Calculated properties

According to GGA-PBE, Vac_{O}^{0} (site 1 of 2) in ordered Ga0.5Al1.5O3 in R3, #146 (40-atom cell, from the pure elements) has a defect formation energy of 5.3 eV.
According to GGA-PBEsol, Sn_{Si}^{0} (site 1 of 3) in Sn2Si5Ge7 in Imm2, #44 (28-atom cell, from the pure elements) has a defect formation energy of 0.2 eV.
According to r2SCAN meta-GGA, Vac_{Cd}^{0} in zinc-blende cadmium(II) oxide (32-atom cell, O-rich) has a defect formation energy of 3.3 eV.
According to GGA-PBE, a neutral Li vacancy in LiBr in I4/mmm (under +2% of biaxial strain in the (001) plane, 32-atom cell, Br-rich) has a defect formation energy of 0.7 eV.
According to PET-OMat-S (machine-learned potential), Al_{In}^{0} in ordered In0.5Al0.5Sb in P3m1, #156 (36-atom cell, from the pure elements) has a defect formation energy of -0.1 eV.
According to PBEsol+D3(BJ), Vac_{N}^{0} in NaNCO in R3m, #160 (32-atom cell, from the pure elements) (remark: doubtful: it includes the strain energy of another functional's geometry) has a defect formation energy of 3.7 eV.
According to PBE+D3(BJ), a neutral Ta vacancy in TaWS4 in P-6m2 (24-atom cell, from the pure elements) has a defect formation energy of 5.6 eV.
According to GGA-PBEsol, Vac_{Ti}^{0} (site 3 of 4) in Hf3TaTi4Si8 in Pm, #6 (32-atom cell, from the pure elements) has a defect formation energy of 3.4 eV.